According to r²SCAN+rVV10, the reaction N-Ta(NtBu)(NEt2)2* + N2H4 → N-Ta(NtBu)(NEt2)(NHNH2)* + HNEt2 (co-reactant's ligand exchange; following N-H* + Ta(NtBu)(NEt2)3 → N-Ta(NtBu)(NEt2)2* + HNEt2; the grafted Ta is bonded to one NH of the surface) on β-Si3N4(0001) with 6.0 NH2 and 6.0 NH per nm² (1.50 nm² cell) has a highest occupied level of the slab (after the step, with any gaseous product gone, relative to vacuum) of -4.46 eV, a lowest unoccupied level of the slab (after the step, with any gaseous product gone, relative to vacuum) of -0.81 eV and a change in the cell's outward dipole (after the step, with any gaseous product gone, from the surface before the step) of -0.16 e Å.
At the r²SCAN+rVV10 level, the reaction Ga-O-H* + SiH3(NiPr2) → Ga-O-SiH3* + HNiPr2 (next cycle's ligand exchange; following O-H* + GaMe3 → O-GaMe2* + CH4 and then O-GaMe2* + H2O → O-GaMe(OH)* + CH4 and then O-GaMe(OH)* + H2O → O-Ga(OH)2* + CH4; the grafted Ga is bonded to one O and one OH of the surface) on (101) face of α-cristobalite (SiO2) bearing 4.9 single silanols (≡Si–OH) per square nanometre (cell area 1.63 nm²) (remark: the reference surface relaxed to a lower form; the starting fragment isn't quite the equation's) shows a highest occupied level of the slab (before the step, relative to vacuum) of -7.65 eV, a lowest unoccupied level of the slab (before the step, relative to vacuum) of -1.60 eV, a highest occupied level of the slab (after the step, with any gaseous product gone, relative to vacuum) of -7.40 eV and a lowest unoccupied level of the slab (after the step, with any gaseous product gone, relative to vacuum) of -1.73 eV.
According to r²SCAN+rVV10, the reaction O-H* + SiH2(NMe2)2 → O-SiH2(NMe2)* + HNMe2 (first ligand exchange) on hydroxylated α-Al2O3(0001) slab carrying 15.3 bridging OH groups per square nanometre (cell area 1.37 nm²) has a highest occupied level of the slab (before the step, relative to vacuum) of -5.57 eV, a lowest unoccupied level of the slab (before the step, relative to vacuum) of -0.60 eV, a highest occupied level of the slab (after the step, with any gaseous product gone, relative to vacuum) of -5.41 eV and a lowest unoccupied level of the slab (after the step, with any gaseous product gone, relative to vacuum) of -0.60 eV.
At the r²SCAN+rVV10 level, the etch step (*Ge)2GeBr2 → the surface without it + GeBr2(g) (GeBr2 leaving; once the site has reacted with 1 Br2) on Ge(100)-(2×1), with one Br on each dimer atom (1.28 nm² cell) (remark: includes the strain of a crowded layer; its k-points omit Γ, so the gap may be too wide; one ligand starts as a bridge to another atom; other bonds change too) shows a highest occupied level of the slab (after the step, with any gaseous product gone, relative to vacuum) of -6.14 eV and a lowest unoccupied level of the slab (after the step, with any gaseous product gone, relative to vacuum) of -5.73 eV.
At the r²SCAN+rVV10 level, the etch step (*Si)2(*SiH)CH + H(g) → (*Si)(*SiH)CH2 + *Si• (H• breaking the C-Si back bond, from the C side; C in place of the reacting Si atom) on Si(100)-(2×1), with one H on each dimer atom (1.18 nm² cell) (remark: its k-points omit Γ, so the gap may be too wide) shows a highest occupied level of the slab (before the step, relative to vacuum) of -5.20 eV, a lowest unoccupied level of the slab (before the step, relative to vacuum) of -3.56 eV, a highest occupied level of the slab (after the step, with any gaseous product gone, relative to vacuum) of -4.66 eV and a lowest unoccupied level of the slab (after the step, with any gaseous product gone, relative to vacuum) of -3.73 eV.
According to r²SCAN+rVV10, the etch step (*Ge)(*Si)GeF2 + HF(g) → (*Ge)GeF3 + *SiH (HF breaking the Ge-Si back bond; once the site has reacted with 1 F2) on Si0.5Ge0.5(100)-(2×1), with one F on each dimer atom (at the Ge that starts bonded to F at 1.72, F at 1.78, Si at 2.40 and Ge at 2.43 Å, whose 2.40 Å bond breaks, 1.22 nm² cell) (remark: its k-points omit Γ, so the gap may be too wide; one random arrangement of the alloy) has a highest occupied level of the slab (before the step, relative to vacuum) of -7.05 eV and a lowest unoccupied level of the slab (before the step, relative to vacuum) of -5.56 eV.
According to r²SCAN+rVV10, the reaction SiH3(NiPr2) → SiH3* + NiPr2* (dissociative adsorption) on adsorbate-free anatase TiO2(101) (cell area 1.16 nm²) has a highest occupied level of the slab (before the step, relative to vacuum) of -7.86 eV, a lowest unoccupied level of the slab (before the step, relative to vacuum) of -4.97 eV and a change in the cell's outward dipole (at the transition state, from the surface before the step) of 0.17 e Å.
According to r²SCAN+rVV10, the etch step (*Si)3CH + NF2(g) → (*Si)3C• + NHF2(g) (NF2• taking H) on H-terminated 4H-SiC(000-1) (one H per surface C atom) (cell area 0.98 nm²) (remark: on the hexagonally stacked one of this polytype's two terraces) has a highest occupied level of the slab (after the step, with any gaseous product gone, relative to vacuum) of -4.19 eV, a lowest unoccupied level of the slab (after the step, with any gaseous product gone, relative to vacuum) of -3.00 eV and a change in the cell's outward dipole (after the step, with any gaseous product gone, from the surface before the step) of -0.06 e Å.
According to r²SCAN+rVV10, the etch step (*O)2Si(OH)2 + H2O(g) → (*O)Si(OH)3 + *OH (H2O breaking the Si-O back bond; once the site has reacted with 1 H2O) on amorphous Si2N2O with 1.7 NH2, 3.4 OH and 3.4 NH per nm² (at the Si that starts bonded to O at 1.60, O at 1.63, O at 1.63 and O at 1.63 Å, whose 1.60 Å bond breaks, 1.18 nm² cell) (remark: one patch of a glass that a learned potential made; one site of one small amorphous model; the surface is metastable, as it has a lower form) has a highest occupied level of the slab (before the step, relative to vacuum) of -5.88 eV, a lowest unoccupied level of the slab (before the step, relative to vacuum) of -1.40 eV, a change in the cell's outward dipole (at the transition state, from the surface before the step) of 0.06 e Å and a Hirshfeld charge of the reacting Si atom (at the transition state) of 0.56 e.
At the r²SCAN+rVV10 level, the etch step Br2(g) → Br (on 1 Ge) + Br (on 1 O) (Br2 breaking its Br-Br bond) on pristine (110) facet of rutile-phase GeO2 (cell area 1.07 nm²) (remark: sensitive to the slab's thickness) shows a highest occupied level of the slab (before the step, relative to vacuum) of -8.28 eV, a lowest unoccupied level of the slab (before the step, relative to vacuum) of -6.02 eV and a change in the cell's outward dipole (with the products adsorbed, from the surface before the step) of 0.19 e Å.
At the r²SCAN+rVV10 level, the reaction O-H* + Si2Cl6 → O-Si(SiCl3)Cl2* + HCl (first ligand exchange; SiCl3 = trichlorosilyl) on hydroxylated monoclinic ZrO2(-111), with 4.5 bridging OH per nm² (cell area 1.33 nm²) shows a highest occupied level of the slab (before the step, relative to vacuum) of -6.53 eV, a lowest unoccupied level of the slab (before the step, relative to vacuum) of -2.10 eV, a highest occupied level of the slab (after the step, with any gaseous product gone, relative to vacuum) of -6.99 eV and a lowest unoccupied level of the slab (after the step, with any gaseous product gone, relative to vacuum) of -2.98 eV.
At the r²SCAN+rVV10 level, a neutral Sb atom on N's site in AlN(0001) covered with H (H on three of every four top atoms, 1.00 nm² cell) (remark: includes a rearrangement of the surface; its k-points omit Γ, so the gap may be too wide) shows a highest occupied level of the slab (with Sb in the second atomic layer, relative to vacuum) of -6.99 eV, a lowest unoccupied level of the slab (with Sb in the second atomic layer, relative to vacuum) of -4.45 eV, a highest occupied level of the slab (with Sb in the fourth atomic layer, relative to vacuum) of -7.50 eV and a lowest unoccupied level of the slab (with Sb in the fourth atomic layer, relative to vacuum) of -4.44 eV.
According to r²SCAN+rVV10, a neutral In atom on Si's site in Si(001)-(2×1):H (cell area 2.36 nm²) (remark: its k-points omit Γ, so the gap may be too wide) has a highest occupied level of the slab (with In in the top atomic layer, relative to vacuum) of -5.13 eV, a lowest unoccupied level of the slab (with In in the top atomic layer, relative to vacuum) of -4.92 eV, a highest occupied level of the slab (with In in the second atomic layer, relative to vacuum) of -5.10 eV and a lowest unoccupied level of the slab (with In in the second atomic layer, relative to vacuum) of -4.89 eV.
According to r²SCAN+rVV10, the reaction InCl(g) → InCl* (adsorption of a growth species) on clean (110)-oriented InP surface (cell area 1.47 nm²) (remark: its k-points omit Γ, so the gap may be too wide) has a highest occupied level of the slab (before adsorption, relative to vacuum) of -5.62 eV, a lowest unoccupied level of the slab (before adsorption, relative to vacuum) of -3.66 eV, a highest occupied level of the slab (with the molecule adsorbed, relative to vacuum) of -5.53 eV and a lowest unoccupied level of the slab (with the molecule adsorbed, relative to vacuum) of -3.68 eV.
At the r²SCAN+rVV10 level, the etch step NF3(g) → 2 F (each on 1 Sn) + NF (on 1 O) (NF3 breaking its N-F bond) on pristine (110) facet of rutile-phase SnO2 (cell area 1.29 nm²) (remark: sensitive to the slab's thickness) shows a highest occupied level of the slab (before the step, relative to vacuum) of -7.83 eV, a lowest unoccupied level of the slab (before the step, relative to vacuum) of -6.43 eV and a change in the cell's outward dipole (at the transition state, from the surface before the step) of 0.37 e Å.
According to r²SCAN+rVV10, the etch step *MgCl + HCl(g) → *MgCl-Cl + H (on 1 O) (HCl splitting its H-Cl bond; once the site has reacted with 1 HCl) on bare MgO(100) (1.41 nm² cell) has a highest occupied level of the slab (before the step, relative to vacuum) of -6.33 eV and a lowest unoccupied level of the slab (before the step, relative to vacuum) of -2.18 eV.
According to r²SCAN+rVV10, the etch step *SbH2 + *SbH → *Sb + SbH3(g) (SbH3 forming from SbH2 and a neighbouring SbH; once the site has reacted with 3 HBr) on adsorbate-free GaSb(110) (cell area 1.58 nm²) (remark: its k-points omit Γ, so the gap may be too wide; the initial surface may have a lower form) has a highest occupied level of the slab (before the step, relative to vacuum) of -5.57 eV and a lowest unoccupied level of the slab (before the step, relative to vacuum) of -4.26 eV.
At the r²SCAN+rVV10 level, the reaction O-H* + ZnEt2 → O-ZnEt* + C2H6 (first ligand exchange) on (10-10) face of AlN with all outermost Al singly OH-terminated and all outermost N singly H-terminated (cell area 0.93 nm²) shows a highest occupied level of the slab (after the step, with any gaseous product gone, relative to vacuum) of -6.15 eV, a lowest unoccupied level of the slab (after the step, with any gaseous product gone, relative to vacuum) of -1.96 eV and a change in the cell's outward dipole (after the step, with any gaseous product gone, from the surface before the step) of -0.03 e Å.
According to r²SCAN+rVV10, the reaction O-H* + Sn(NMe2)4 → O-Sn(NMe2)3* + HNMe2 (first ligand exchange) on β-Ga2O3(010) with 5.8 terminal (μ1) OH and 5.8 bridging OH per nm² (cell area 1.37 nm²) has a highest occupied level of the slab (before the step, relative to vacuum) of -6.92 eV, a lowest unoccupied level of the slab (before the step, relative to vacuum) of -3.52 eV and a change in the cell's outward dipole (at the transition state, from the surface before the step) of 0.14 e Å.
According to r²SCAN+rVV10, the reaction O-H* + O-Y(MeCp)2* → (O)2Y(MeCp)* + MeCpH (later ligand exchange; following O-H* + Y(MeCp)3 → O-Y(MeCp)2* + MeCpH; the grafted Y is bonded to one O and one OH of the surface) on hydroxylated bixbyite Y2O3(111) at a bridging-OH density of 3.1 nm⁻² (cell area 1.94 nm²) has a highest occupied level of the slab (after the step, with any gaseous product gone, relative to vacuum) of -5.23 eV, a lowest unoccupied level of the slab (after the step, with any gaseous product gone, relative to vacuum) of -1.81 eV and a change in the cell's outward dipole (after the step, with any gaseous product gone, from the surface before the step) of -0.12 e Å.
According to r²SCAN+rVV10, the reaction O-H* + O-Si(SiCl3)Cl2* → (O)2Si(SiCl3)Cl* + HCl (later ligand exchange; following O-H* + Si2Cl6 → O-Si(SiCl3)Cl2* + HCl; the grafted Si is bonded to two O and one OH of the surface; SiCl3 = trichlorosilyl) on hydroxylated monoclinic HfO2(001), with 7.6 bridging OH per nm² (cell area 1.06 nm²) has a highest occupied level of the slab (before the step, relative to vacuum) of -7.03 eV, a lowest unoccupied level of the slab (before the step, relative to vacuum) of -3.13 eV, a highest occupied level of the slab (after the step, with any gaseous product gone, relative to vacuum) of -7.12 eV and a lowest unoccupied level of the slab (after the step, with any gaseous product gone, relative to vacuum) of -2.67 eV.
At the r²SCAN+rVV10 level, the etch step *Ga + *NH2 + HF(g) + H2O(g) → *Ga-F + H2O(g) + NH3(g) (HF turning NH2 into NH3, with H2O as the proton's relay) on NH2- and H-covered (10-10) face of GaN (one NH2 on each topmost gallium, one H on each topmost nitrogen) (cell area 0.99 nm²) shows a highest occupied level of the slab (before the step, relative to vacuum) of -5.09 eV, a lowest unoccupied level of the slab (before the step, relative to vacuum) of -2.53 eV, a highest occupied level of the slab (after the step, with any gaseous product gone, relative to vacuum) of -5.34 eV and a lowest unoccupied level of the slab (after the step, with any gaseous product gone, relative to vacuum) of -2.78 eV.
According to r²SCAN+rVV10, a neutral Ca atom on Al's site in clean (11-20)-oriented AlN surface (cell area 1.07 nm²) (remark: includes a rearrangement of the surface; its k-points omit Γ, so the gap may be too wide) has a highest occupied level of the slab (with Ca in the third atomic layer, relative to vacuum) of -5.80 eV, a lowest unoccupied level of the slab (with Ca in the third atomic layer, relative to vacuum) of -5.51 eV, a highest occupied level of the slab (with Ca in the fourth atomic layer, relative to vacuum) of -5.45 eV and a lowest unoccupied level of the slab (with Ca in the fourth atomic layer, relative to vacuum) of -5.14 eV.